DFT results

decomposition of *Al(C2H5)2F to *Al(C2H5)F and *C2H5 over IrAl(110) / non-spin-polarized r2SCAN+rVV10//rev-vdW-DF2 in VASP (remark: the same calculation in rev-vdW-DF2 missed its lab check; these minima needn't be the lowest) / forward barrier height from the neighbouring reactant-side minimum to the transition state 0.107 eV / reverse barrier from the local minimum just after the transition state -0.015 eV
*CF3CHO → *CF3CO + *H over Ir(111) / non-spin-polarized r2SCAN+rVV10//rev-vdW-DF2 in VASP (remark: the same calculation in rev-vdW-DF2 missed its lab check; these minima needn't be the lowest) / forward barrier height from the neighbouring reactant-side minimum to the transition state 0.152 eV / reverse barrier from the local minimum just after the transition state 0.740 eV
reaction CH3C(CH2)CHC(CH3)CH2O* → dmpd* + O* on Ru(0001), dmpd: 2,4-dimethylpentadienyl / non-spin-polarized r2SCAN+rVV10//rev-vdW-DF2 (remark: the same calculation in rev-vdW-DF2 missed its lab check; these minima needn't be the lowest) / forward barrier height from the neighbouring reactant-side minimum to the transition state 0.702 eV / reverse barrier from the local minimum just after the transition state 1.630 eV
*HCHO → *CH2 + *O over Mo(111) / non-spin-polarized r2SCAN+rVV10//rev-vdW-DF2 (remark: the same calculation in rev-vdW-DF2 missed its lab check; these minima needn't be the lowest) / forward barrier height from the neighbouring reactant-side minimum to the transition state 0.672 eV / reverse barrier from the local minimum just after the transition state 0.954 eV
the reaction cyclo[C(O)CCHCHCH]* → CHCHCHCCO* on Cu(111) / non-spin-polarized r2SCAN+rVV10//rev-vdW-DF2 in VASP (remark: the same calculation in rev-vdW-DF2 missed its lab check; these minima needn't be the lowest) / forward barrier height from the neighbouring reactant-side minimum to the transition state 1.469 eV / reverse barrier from the local minimum just after the transition state 0.671 eV
decomposition of *Nb(CO)2 to *Nb(CO) and *CO over NbSi2(10-12) / non-spin-polarized r2SCAN+rVV10//rev-vdW-DF2 in VASP (remark: the same calculation in rev-vdW-DF2 missed its lab check; these minima needn't be the lowest) / forward barrier height from the neighbouring reactant-side minimum to the transition state 0.608 eV / reverse barrier from the local minimum just after the transition state 0.035 eV
reaction CH3NH* → CH2NH* + H* on θ-CuAl2(001) / non-spin-polarized r2SCAN+rVV10//rev-vdW-DF2 in VASP (remark: the same calculation in rev-vdW-DF2 missed its lab check; these minima needn't be the lowest) / forward barrier height from the neighbouring reactant-side minimum to the transition state 0.780 eV / reverse barrier from the local minimum just after the transition state 0.009 eV
elementary step Al(CH3)2ClF* → Al(CH3)2F* + Cl* on the Al3Ti(110) surface / non-spin-polarized r2SCAN+rVV10//rev-vdW-DF2 (remark: the same calculation in rev-vdW-DF2 missed its lab check; these minima needn't be the lowest) / forward barrier height from the neighbouring reactant-side minimum to the transition state 0.146 eV / reverse barrier from the local minimum just after the transition state 0.198 eV
*CHCO → *CHC + *O over W(110) / non-spin-polarized r2SCAN+rVV10//rev-vdW-DF2 in VASP (remark: the same calculation in rev-vdW-DF2 missed its lab check; these minima needn't be the lowest) / forward barrier height from the neighbouring reactant-side minimum to the transition state 0.024 eV / reverse barrier from the local minimum just after the transition state 2.915 eV
the reaction Mo(C6H6)* → Mo(cyclo[CCHCHCHCHCH])* + H* on tetragonal MoSi2(112) / non-spin-polarized r2SCAN+rVV10//rev-vdW-DF2 in VASP (remark: the same calculation in rev-vdW-DF2 missed its lab check; these minima needn't be the lowest) / forward barrier height from the neighbouring reactant-side minimum to the transition state 2.021 eV / reverse barrier from the local minimum just after the transition state 0.964 eV
elementary step BBB* → B2* + B* on the NiSi2(111) surface / non-spin-polarized r2SCAN+rVV10//rev-vdW-DF2 in VASP (remark: the same calculation in rev-vdW-DF2 missed its lab check; these minima needn't be the lowest) / forward barrier height from the neighbouring reactant-side minimum to the transition state 0.758 eV / reverse barrier from the local minimum just after the transition state 0.452 eV
elementary step SiFI3* → SiFI2* + I* on the NiSi(111) surface / non-spin-polarized r2SCAN+rVV10//rev-vdW-DF2 in VASP (remark: the same calculation in rev-vdW-DF2 missed its lab check; these minima needn't be the lowest) / forward barrier height from the neighbouring reactant-side minimum to the transition state 0.151 eV / reverse barrier from the local minimum just after the transition state 1.735 eV